DFT results

- Sc2Co2Zn, film, in (100) orientation,, ≈10-Å-thick layer with the outermost Co substituted by Mn, indices in the ordered crystal's lattice basis: PBEsol density of electronic states g(E) within roughly 0.2 eV on either side of the Fermi level 0.997 states/eV per atom, spin polarization near the Fermi level -29.68 %, highest spin moment of any atom 2.870 Bohr magnetons
- monoclinic ordered In0.6Al0.4As0.2Sb0.8 (C2, No. 5), neutral V_Al defect, supercell of 30 atoms: HSE06 theoretical widest band gap in the vicinity of the Fermi level 0.732 eV, theoretical E_LUMO − E_HOMO 0.000 eV
- monoclinic ordered Cd0.2Zn0.8Te (Cm, No. 8), neutral V_Zn defect (site 4 of 4), supercell of 30 atoms: HSE06 (remark: doubtful) cell spin magnetic moment 0.000 Bohr magnetons
- triclinic InClBr2 (P1, No. 1), freestanding sheet, layer number N = 1: rVV10 conduction band minimum below the vacuum level 4.68 eV
- orthorhombic Ta7Mo (Pmmm, No. 47), Nb_Ta defect (site 4 of 5), 1 in every 28 substituted: PBEsol substitutional energy 0.02 eV
- Li2NiO2 (P-3m1), (0001) surface, 14.8 Å film: HSE06 (remark: doubtful: two programs disagree under PBEsol) theoretical energy band gap 3.15 eV
- rhombohedral RbScS2 (R-3m, No. 166), (11-20) facet, thickness t = 5.7 Å: HSE06 theoretical direct band gap 2.655 eV
- orthorhombic In3S4 (Cmmm, No. 65): AM05 density of electronic states g(E) within roughly 0.4 eV on either side of the Fermi level 0.139 states/eV per atom
- monoclinic Sr2Sc2O5 (C2/m, No. 12), neutral O_i defect, supercell size: 36 atoms, reference: pure elements: PBEsol formation energy -0.35 eV
- monoclinic Ca2Ta2O7 (C2/m, No. 12), (110) facet, thickness t = 16.3 Å: r2SCAN surface energy per unit area 0.85 J/m^2
- tetragonal YOs2Si2 (I4/mmm, No. 139), neutral V_Si defect, supercell of 25 atoms: PBEsol density of electronic states g(E) within roughly 0.4 eV on either side of the Fermi level 0.621 states/eV per atom
- rhombohedral ordered Mg0.2Cd0.6Zn0.2Te (R3m, No. 160): PET-OMat-S+D3(BJ) (machine-learned potential) G_VRH 12.31 GPa, Young's modulus E in the Hill approximation 33.51 GPa, elastic constant C11 59.84 GPa, elastic constant C12 31.55 GPa, elastic constant C13 27.82 GPa, elastic constant C33 67.50 GPa
- cubic Rb2KCoH6 (Fm-3m, No. 225), (110) facet, thickness t = 8.8 Å: r2SCAN+rVV10 (remark: doubtful: it includes the strain energy of another functional's geometry) surface energy per unit area 0.55 J/m^2
- Ca2Au3Zn4Sn (C222), Pd substituting for Au (8-fold site), 1 in 9: HSE06 density of electronic states g(E) within roughly 0.4 eV on either side of the Fermi level 0.349 states/eV per atom
- Ti3Ni4 (R-3), Bi substituting for Ti, 1 in 12: PBEsol (remark: doubtful: the cells may differ in a second way, such as a distortion that only some of them made, so their differences needn't come from the stated change) substitutional energy 1.16 eV
- orthorhombic ordered GaP0.6Sb0.4 (Imm2, No. 44), (100) facet, thickness t = 8.1 Å: PBEsol conduction band minimum below the vacuum level 4.10 eV
- cubic PdSe2 (Pa-3, No. 205): r2SCAN density of electronic states g(E) within roughly 0.4 eV on either side of the Fermi level 0.576 states/eV per atom
- orthorhombic In3Al2N2P3 (Imm2, No. 44), (010) facet, thickness t = 3.8 Å: PBEsol ionisation energy 4.72 eV
- beta-LiFePO4, neutral V_Fe defect, supercell of 28 atoms: r2SCAN cell spin magnetic moment 14 Bohr magnetons, highest spin moment of any atom 4.026 Bohr magnetons
- monoclinic Fe2RuIr8 (C2/m, No. 12): MACE-MPA-0 (machine-learned potential) (remark: not the ground state) heat of formation -0.04 eV atom⁻¹
- rhombohedral YSiO (R-3m, No. 166), neutral N_i defect, supercell size: 24 atoms, reference: pure elements: r2SCAN formation energy 0.77 eV
- NbIr, film, in (001) orientation,, thickness ≈ 10 Å: PBEsol cell length a 2.820 Å, unit-cell edge length b 4.575 Å, average nearest-neighbour interatomic distance 2.680 Å, thickness excluding van der Waals radii 7.634 Å
- monoclinic ScCuSeS (Cm, No. 8): MACE-MPA-0 (machine-learned potential) bulk modulus B 73 GPa
- 1T-TaTe2 (P-3m1, No. 164), freestanding sheet, 4-layer stack: rVV10 E_vac − E_F 4.56 eV